With HSE06, we obtain for a vacant O site with 2 N occupying 2 adjacent O sites, near the amorphous HfO2/amorphous InGaZn4O7 interface (0.6 Å into the a-InGaZn4O7 from interface 1) (remark: one site in one model; a metastable level; the glass itself may hold the carrier; a nearby site is lower; a lower state of another sort isn't counted; the defect moves or rebonds away from this site; includes a wider rearrangement of the stack; an unsure charge correction; this method missed its lab check) a (+3/+2) charge transition level above the VBM of amorphous InGaZn4O7 of 0.67 eV.
With TASK, we obtain for an O vacancy with added 2 H near the interface of amorphous Al2O3 on amorphous InGaZn4O7 (0.4 Å into the amorphous Al2O3 from interface 2) (remark: one site in one model; a metastable level in HSE06; includes a wider rearrangement of the stack; the same calculation in HSE06 missed its lab check) a (+1/0) charge transition level above the VBM of amorphous InGaZn4O7 of 0.82 eV.